First-principles data

When the (Li_Ga + Mn_Ga) complex in GaN (charge 0, spin 1, about Cs symmetry, nucleus: Ga with 4 N at 1.92 to 2.00 Å, 3.18 Å from the atom with the most spin, mean of 2 alike) is calculated with HSE06 hybrid DFT (remark: the isotropic part lacks core polarization), the smallest-magnitude principal value of the ⁶⁹Ga hyperfine tensor is 32.9 MHz, the intermediate-magnitude principal value of the ⁶⁹Ga hyperfine tensor is 33.2 MHz and the principal value of A(⁶⁹Ga) with the greatest magnitude is 39.3 MHz.